| formula | space group | case | theory | remark | result |
|---|---|---|---|---|---|
| zinc blende AlAs | - | interstitial H atom complexed with a missing Al atom, charge -2, C3v symmetry, atom: the defect's H, with 1 As as neighbours | r2SCAN | - | highest single-atom vibrational wavenumber with all other atoms frozen 2157 1/cm; Einstein wavenumber along the intermediate principal axis (all other atoms fixed) 516 1/cm; single-atom vibrational frequency in the softest direction with all other atoms frozen 515 1/cm |
| indium zinc oxide (amorphous, 1 In per 2 Zn) | - | O atom (bonded to 2 In and 2 Zn; 2.87 Å from the defect) at an O vacancy holding one H (charge +1; as H on metal; the missing O was bonded to 4 Zn; nearest metals Zn at 1.9 Å, Zn at 1.9 Å, Zn at 2.4 Å, Zn at 3.1 Å and Zn at 3.2 Å) | LAK on r2SCAN geometries | such values missed their lab check; a learned potential made the glass | ¹⁷O quadrupolar coupling constant C_Q -2.02 MHz |
| amorphous Ga-Zn oxide (Ga:Zn = 2:1) | - | O atom (neighbours Ga at 1.84 Å (which has 3 O), Zn at 1.88 Å (3 O), Zn at 1.97 Å (4 O); 2.92 Å from the defect) at an O vacancy holding one H (charge 0; as H on metal; the missing O was bonded to 3 Ga; nearest metals Ga at 2.2 Å, Ga at 2.3 Å, Ga at 2.4 Å, Ga at 2.7 Å and Zn at 3.0 Å) | HSE06 on r2SCAN geometries | not checked against measurements; a learned potential made the glass; this form is never the stable one in HSE06 | ¹⁷O isotropic hfcc -60.4 MHz; smallest-magnitude principal value of the ¹⁷O hyperfine tensor -44.2 MHz; principal ¹⁷O HFCC (middle in magnitude) -45.0 MHz; ¹⁷O HFC tensor principal value of greatest magnitude -92.1 MHz |
| Si–H bond-breaking reaction of SiH(SiH<sub>3</sub>)(OH)–H, a cluster model for Si, with F⁻(aq) | - | 3 further explicit waters, etchant at 1 mol/L, associative path | DLPNO-CCSD(T)/CBS//B3LYP-D4 plus ωB97M-V/SMD solvation | this method missed its lab check; no saddle was found, so a constrained structure stands in for it | free energy of the Si–F bond-forming transition state TS1 relative to the isolated reactants at 25 °C 52.1 kJ mol⁻¹ |
| a shorted capacitor of wurtzite Ga0.67Sc0.33N (0001) between Ag(111) electrodes | - | 8 cation planes thick, ordered alloy with zigzag chains of the rarer cation, fcc Ag strained to fit the film, abrupt single-domain model | LDA on r2SCAN+rVV10 geometries | not checked against measurements | normal component of the electric field within the film (negative if directed against the polarisation) -4.0 MV/cm |
| a-InGaZnO (In:Ga:Zn = 1:4:1) | - | O atom (bonded to 1 In, 2 Ga and 1 Zn; 2.88 Å from the defect) at an O vacancy (charge +2; the missing O was bonded to 1 In, 1 Ga and 1 Zn; nearest metals Zn at 2.2 Å, In at 2.4 Å, Ga at 2.7 Å, Ga at 3.2 Å and Ga at 3.8 Å) | LAK on r2SCAN geometries | such values missed their lab check; a learned potential made the glass | ¹⁷O quadrupolar coupling constant C_Q 3.31 MHz |
| bare Si0.5Ge0.5(100), with buckled dimers (p(2×2)) | - | F atom (bonded to Si of the surface; F-surface Si 1.61 Å) of reacted ClF3 (split into Cl (on Ge) and 3 × F (on Si)), coverage 0.82 per nm² | r2SCAN+rVV10 | one random arrangement of the alloy; other products may be lower | height above the topmost non-hydrogen atom of the adsorbate-free surface 1.0 Å |
| wurtzite Zn0.67Mg0.33O with Ca on 16.7% of the cation sites | - | stress-free, one quasi-random Zn24Mg16Ca8O48 cell | r2SCAN+rVV10 | - | (Z*<sub>11</sub> + Z*<sub>22</sub>)/2 of O, mean, with axis 3 along c -1.99 e; average Born effective charge of O, ∥ c -2.04 e |
| a-InGaZnO (In:Ga:Zn = 1:3:6) | - | Zn atom (bonded to 4 O; 3.28 Å from the defect) at an O vacancy with one H 4.0 Å away (charge -1; as H on metal; the missing O was bonded to 2 Ga and 2 Zn; the metals nearest to the vacant site are Ga at 1.3 Å, Zn at 1.8 Å, Zn at 2.0 Å, Zn at 3.1 Å and Ga at 3.6 Å) | r2SCAN | such values missed their lab check; a learned potential made the glass; metals trap two of the electrons, and in HSE06 such forms are almost never as stable as charge +1; includes a lasting rearrangement of the glass | nuclear quadrupole coupling constant C_Q of ⁶⁷Zn 10.3 MHz; electric-field-gradient (EFG) asymmetry η 0.38 |
| Y- and W-codoped o-HfO<sub>2</sub> (Pca2₁), Y at 12.5% and W at 6.25% of the cation sublattice | - | stress-free, one quasi-random Hf26Y4W2O64 cell, uniform polarization reversal with oxygen crossing the cation planes, through Pbcm | PBEsol | not checked against measurements | polarization switching barrier 172.5 meV per formula unit; energy offset of the reversed-polarization state from the starting state, without dopant migration 1.5 meV per formula unit; spontaneous polarisation along c, taken as half the switched charge 70.6 μC/cm2 |
| InAlP2 | P-4m2 | Rh on Al's site | G0W0@r2SCAN + r2SCAN relaxation energies | less sure for a partly filled d or f shell; a lower state may be missing; not converged with the cell's size; not checked against measurements | (0/+) donor level above the valence band 0.67 eV; (-/0) acceptor level above the valence band 1.26 eV |
| a-Al<sub>2</sub>O<sub>3</sub> (7.2 OH/nm²) | - | N atom (in C16H41N4Ta; bonded to 2 C and Ta) of reacted Ta(NtBu)(NEt2)3 (turned into C16H41N4Ta (with H2 from the slab, on O)), coverage 0.45 per nm² | HSE06 ΔSCF on r2SCAN+rVV10 geometries | its lab check passed, but had no case like this; one small patch, and a learned potential made the glass; the surface is metastable, as it has a lower form; other products may be lower | E<sub>B</sub>(N 1s) (adsorbate-free surface E<sub>vac</sub> = 0, calibrated to one experimental line) 403.62 eV |
| aqueous cleavage of the Si-O bond of Si((CH2)3NH2)(OH)2-OSiH3 (a cluster model of a low-k film or a silane's monolayer) by water (helped by H3PO4) | - | 3 further explicit waters, etchant at 1 mol/L, associative path | ωB97M-V/C-PCM//B3LYP-D4 | this method missed its lab check; the change with temperature is unreliable | base-10 logarithm of the per-bond Eyring rate in s⁻¹ at 80 °C and an etchant concentration of 1 mol L⁻¹ 2.5; base-10 logarithm of the per-bond Eyring rate in s⁻¹ at 160 °C and an etchant concentration of 1 mol L⁻¹ 4.3 |
| pristine MgO (100) facet | - | surface Mg atom (bonded to 5 O, and to F of the adsorbate; 2.2 Å below the adsorbate-free surface's top heavy atom; one of 2 alike) beside reacted hexafluorobutadiene (split into C4F5 (on Mg and O) and F (on Mg)), coverage 0.71 per nm² | r2SCAN on r2SCAN+rVV10 geometries | other products may be lower | Mg Bader charge (ground state) 1.67 e; Bader charge of Mg with the core hole (hole charge included) 2.29 e; range of initial-state Mg 2p3/2 core-level shifts among like atoms (max − min) 0.19 eV |
| diamond cubic Si | - | Pt at a substitutional site complexed with Ga at a substitutional site, charge 0, spin 1/2, about Cs symmetry, nucleus: Si with 4 Si at 2.35 to 2.36 Å, 3.95 Å from the atom with the most spin, mean of 2 alike | r2SCAN on HSE06 geometries | - | ∫(ρ↑ − ρ↓) dV over the atom's Voronoi cell 0.037 electrons |
| a parallel bilayer of MgBr2 on ZrSe2 in AbC BcA stacking | - | sites lettered from the bottom, anions in capitals, strained to a common lattice | rev-vdW-DF2 | not checked against measurements | electrostatic potential offset between vacuum plateaus (top minus bottom) 87.1 mV; rigid-layer shear mode frequency 12.0 1/cm; LB mode frequency (rigid-layer approximation) 31.0 1/cm |